Q: What does HSE06 give for F on O's site next to Lu on Hf's site in monoclinic HfO2 (P21/c) (in its lowest form at each charge) (remark: the supercell may bias an open shell's anisotropy; not checked against measurements)?
A: The change in formation energy per unit tensile biaxial strain in the (001) plane for charge state +1 with the Fermi level at the valence band maximum is -78 meV/% and the strain coefficient of the formation energy for uniaxial stress along [100], tension positive, charge state q = +1, EF = VBM is -18 meV/%.

Q: What does DD-r²SCAN give for a complex of sodium at an interstitial site and a carbon-for-oxygen substitution in α-quartz silicon(IV) oxide (P3221, No. 154) (most stable geometry for each charge state) (remark: the supercell may bias an open shell's anisotropy; not checked against measurements)?
A: The strain derivative of the formation energy in charge state 0 under tensile biaxial strain in the (001) plane is -103 meV/%, the lowest slope of formation energy vs. tensile strain among defect orientations, uniaxial stress along [100], charge 0 is -61 meV/% and the strain derivative of the defect formation energy for uniaxial stress along [100] (tensile strain positive), charge state 0, maximum over defect orientations is -18 meV/%.

Q: What does DD-r²SCAN give for a complex of a tungsten-for-hafnium substitution and a strontium-for-hafnium substitution in ordered Hf0.5Zr0.5O2 (Pc, No. 7) (alloy with ordered site occupancies, energetically preferred defect structure taken separately for each charge) (remark: the supercell may bias an open shell's anisotropy; not checked against measurements)?
A: The change in formation energy per unit tensile biaxial strain in the (001) plane for charge state -2 with the Fermi level at the valence band maximum is -217 meV/% and the strain coefficient of the formation energy for uniaxial stress along [100], tension positive, charge state q = -2, EF = VBM is -17 meV/%.

Task: estimate the DD-r²SCAN result for a complex of a zinc-for-aluminum substitution and a nitrogen-for-oxygen substitution in α-aluminum(III) oxide (most stable geometry for each charge state) (remark: the supercell may bias an open shell's anisotropy; not checked against measurements).
Answer: change in formation energy per unit tensile biaxial strain in the (001) plane for charge state -1 with the Fermi level at the valence band maximum -318 meV/%, dE_f/dε for uniaxial stress ∥ [100] (ε > 0 in tension, q = -1, EF = E_VBM, min. over orientations) -117 meV/% and upper limit over orientations of the formation energy vs. tensile strain slope, uniaxial stress along [100], charge -1, Fermi energy at the valence band edge -109 meV/%

Q: What does HSEsol give for a complex of a hafnium-for-gallium substitution and a calcium-for-gallium substitution in beta-gallium sesquioxide (most stable geometry for each charge state) (remark: the supercell may bias an open shell's anisotropy; not checked against measurements)?
A: The change in formation energy per unit tensile biaxial strain in the (001) plane for charge state +1 with the Fermi level at the valence band maximum is -308 meV/% and the strain coefficient of the formation energy for uniaxial stress along [100], tension positive, charge state q = +1, EF = VBM is -53 meV/%.